(111) face of bare copper, ordered monolayer of the alcohol C12H26O (R-OH → RO* + ½ H2, R = dodecyl), molecules packed at 3.64 per nm², 1 to a cell
functional: rev-vdW-DF2
remark: this kind of calculation missed its lab check; such tilts were far too large
tail-group tilt (from surface normal): 48 degrees

(110) face of bare molybdenum, ordered monolayer of the carboxylic acid C12H24O3 (R-COOH → RCOO* + ½ H2, R = 11-hydroxyundecyl), molecules packed at 4.77 per nm², 1 to a cell
functional: rev-vdW-DF2
remark: this kind of calculation missed its lab check; such tilts were far too large; a carboxylate has bent over, and binds through its carbon too
tail-group tilt (from surface normal): 36 degrees

(0001) face of bare ruthenium, ordered monolayer of the thiol C11H24OS (R-SH → RS* + ½ H2, R = 11-hydroxyundecyl), molecules packed at 3.97 per nm², 1 to a cell
functional: rev-vdW-DF2
remark: this kind of calculation missed its lab check; such tilts were far too large
tail-group tilt (from surface normal): 47 degrees

(110) face of bare tungsten, ordered monolayer of the alkyne C14H26 (R-C≡CH → RCC* + ½ H2, R = dodecyl), molecules packed at 4.72 per nm², 1 to a cell
functional: rev-vdW-DF2
remark: this kind of calculation missed its lab check; such tilts were far too large
tail-group tilt (from surface normal): 34 degrees

clean α-Al2O3(0001) surface, ordered monolayer of the phosphonic acid C11H25O3P (R-PO(OH)2 → RPO3H* + H*, R = undecyl, H* on a surface anion), molecules packed at 2.56 per nm², 1 to a cell
functional: rev-vdW-DF2
remark: this kind of calculation missed its lab check; such tilts were far too large; protons moved, so the layer isn't quite the equation's product; includes a rearrangement of the surface
tail-group tilt (from surface normal): 63 degrees

(0001) face of bare cobalt, ordered monolayer of the phosphonic acid C4H11O3P (R-PO(OH)2 → RPO3* + H2, R = butyl), molecules packed at 3.81 per nm², 1 to a cell
functional: rev-vdW-DF2
remark: this kind of calculation missed its lab check; such tilts were far too large
tail-group tilt (from surface normal): 50 degrees

(111) face of bare silver, ordered monolayer of the thiol C4H10S (R-SH → RS* + ½ H2, R = butyl), molecules packed at 4.63 per nm², 1 to a cell
functional: rev-vdW-DF2
remark: this kind of calculation missed its lab check; without the metal adatoms that real thiolates bind; such tilts were far too large
tail-group tilt (from surface normal): 43 degrees

clean Cu2O(111) surface, ordered monolayer of the phosphonic acid C12H11O3P (R-PO(OH)2 → RPO3H* + H*, R = biphenyl-4-yl, H* on a surface anion), molecules packed at 3.23 per nm², 1 to a cell
functional: rev-vdW-DF2
remark: this kind of calculation missed its lab check; such tilts were far too large; a non-stoichiometric surface may be more stable; includes a rearrangement of the surface
tail-group tilt (from surface normal): 44 degrees

pristine (-111) facet of monoclinic-phase ZrO2, ordered monolayer of the sulfonic acid C8H18O3S (R-SO3H → RSO3* + H*, R = octyl, H* on a surface anion), molecules packed at 2.25 per nm², 1 to a cell
functional: rev-vdW-DF2
remark: this kind of calculation missed its lab check; such tilts were far too large
tail-group tilt (from surface normal): 68 degrees

bare monoclinic HfO2(001), ordered monolayer of the phosphonic acid C12H27O3P (R-PO(OH)2 → RPO3H* + H*, R = dodecyl, H* on a surface anion), 3.79 molecules per nm², 1 per cell
functional: rev-vdW-DF2
remark: this kind of calculation missed its lab check; such tilts were far too large; includes a rearrangement of the surface
tail-group tilt (from surface normal): 49 degrees

pristine (001) facet of monoclinic-phase WO3, ordered monolayer of the thiol C18H38S (R-SH → RS* + H*, R = octadecyl, H* on a surface anion), molecules packed at 1.84 per nm², 1 to a cell
functional: rev-vdW-DF2
remark: this kind of calculation missed its lab check; such tilts were far too large; protons moved, so the layer isn't quite the equation's product
tail-group tilt (from surface normal): 71 degrees

pristine (101) face of TiO2 in the anatase structure, ordered monolayer of the alcohol C12H26O (R-OH → RO* + H*, R = dodecyl, H* on a surface anion), molecules packed at 2.58 per nm², 1 to a cell
functional: rev-vdW-DF2
remark: this kind of calculation missed its lab check; such tilts were far too large; protons moved, so the layer isn't quite the equation's product
tail-group tilt (from surface normal): 64 degrees